compound	symmetry	case	theory	remark	result
BaHg2Tl2	P42/mnm	r2SCAN structure	LAK	-	(ρ₀λ)_a, constant mean free path 38.0 ×10⁻¹⁶ Ω m²; resistivity–mean free path product for transport along c, constant-λ approximation 21.0 ×10⁻¹⁶ Ω m²; ρλ product (constant mean free path, from the direction-averaged conductivity) 30.0 ×10⁻¹⁶ Ω m²
bixbyite In$_{2}$O$_{3}$	-	interstitial As atom (As$_\text{i}$)	HSE06	a lower state may be missing; an unsure finite-size correction; the host's gap may be too narrow; this method missed its lab check	E(5+/3+) - E$_{VBM}$ 0.84 eV; E$_{CBM}$ - E(5+/3+) 1.77 eV